{"compound": "ZrFe4B4", "space_group": "P42/nmc", "method": "DFT-r2SCAN", "field gradient Vzz (B) [×10²¹ V/m²]": -0.64, "field gradient's asymmetry (B)": 0.52, "quadrupole coupling size (B) [MHz]": 0.625, "highest NQR line (B) [MHz]": 0.326}
{"compound": "C2H5N3S2", "space_group": "P21", "method": "DFT-HSE06", "calculated band gap [eV]": 3.18}
{"compound": "La2Ni4InGa", "space_group": "P-3m1", "method": "DFT-r2SCAN", "states at the Fermi level per eV per atom of its element (La 5d)": 0.63, "states at the Fermi level per eV per atom of its element (La 4f)": 0.089, "states at the Fermi level per eV per atom of its element (Ni 3d)": 0.49, "states at the Fermi level per eV per atom of its element (In 5s)": 0.034, "states at the Fermi level per eV per atom of its element (In 5p)": 0.62, "states at the Fermi level per eV per atom of its element (Ga 4s)": 0.030}
{"compound": "Cs3RbK2F6", "space_group": "C2/m", "method": "DFT-r2SCAN", "mean Bader charge (Cs) [e]": 0.88, "mean Bader charge (Rb) [e]": 0.88, "mean Bader charge (K) [e]": 0.88, "mean Bader charge (F) [e]": -0.88}
{"compound": "2H-YCuO2", "space_group": "P63/mmc", "method": "r2SCAN shifted to the HSE06 gap", "refractive index at long wavelengths": 2.05, "electronic permittivity": 4.22, "refractive index at 589 nm": 2.14, "birefringence at long wavelengths": 0.142, "birefringence at 589 nm": 0.183, "Abbe number": 17}
{"compound": "KAcCr2O8", "space_group": "P-3m1", "method": "DFT-r2SCAN", "electrons per atom (filled shells, K 3p)": 6.0, "band centre from the valence band top (filled shells, K 3p) [eV]": -10.85, "electrons per atom (filled shells, Cr 3d)": 3.9, "band centre from the valence band top (filled shells, Cr 3d) [eV]": -3.31, "electrons per atom (filled shells, Ac 6d)": 0.9, "band centre from the valence band top (filled shells, Ac 6d) [eV]": -2.48}
{"compound": "Ba2CaC6O6N6", "space_group": "R-3", "method": "r2SCAN shifted to the HSE06 gap", "onset of direct absorption at 1 per μm [eV]": 6.06, "calculated onset above band gap [eV]": 0.03, "onset of direct absorption at 10 per μm [eV]": 6.10, "direct absorption at 589 nm [per μm]": 0.00, "efficiency of an ideal solar cell 0.5 μm thick by direct absorption [%]": 0.0}
{"compound": "TiMnAs", "space_group": "P-62m", "method": "DFT-r2SCAN", "interband ε2 (0.5 eV)": 51, "interband ε2 (0.75 eV)": 38, "interband ε2 (1 eV)": 33, "interband ε2 (1.25 eV)": 33, "interband ε2 (1.5 eV)": 26, "interband ε2 (2 eV)": 20}
{"compound": "C14H13N5O5", "space_group": "P-1", "method": "r2SCAN+rVV10", "nearest neighbours (C–C) [Å]": 1.37}
{"compound": "Cs2NaIrF6", "space_group": "Fm-3m", "method": "DFT-r2SCAN", "mean electron mass [m_e]": 2.00}
{"compound": "NaCl-type ruthenium monohydride", "method": "DFT-r2SCAN", "bulk modulus [GPa]": 298}
{"compound": "Ti3Ni4Sb4", "space_group": "I-42m", "method": "DFT-r2SCAN", "electron mass (in the ab plane) [m_e]": 2.0, "electron mass (along c) [m_e]": 0.71}
{"compound": "Hf2NiAs2", "space_group": "P63/mmc", "method": "DFT-r2SCAN", "field gradient Vzz (Hf) [×10²¹ V/m²]": -2.94, "field gradient's asymmetry (Hf)": 0.00, "quadrupole coupling size (Hf) [MHz]": 240, "highest NQR line (Hf) [MHz]": 51.4, "field gradient Vzz (Ni) [×10²¹ V/m²]": -1.99, "field gradient's asymmetry (Ni)": 0.00}
{"compound": "BaZn2Sn2", "space_group": "P4/nmm", "method": "DFT-r2SCAN", "states at the Fermi level per eV per atom of its element (Ba 5d)": 0.18, "states at the Fermi level per eV per atom of its element (Zn 3d)": 0.008, "states at the Fermi level per eV per atom of its element (Sn 5s)": 0.042, "states at the Fermi level per eV per atom of its element (Sn 5p)": 0.38}
{"compound": "orthorhombic scandium tungstate", "method": "DFT-r2SCAN", "distance to the next valence band [eV]": 0.00}
{"compound": "SrThNb2O8", "space_group": "I-4", "method": "DFT-r2SCAN", "distance to the next valence band [eV]": 0.00}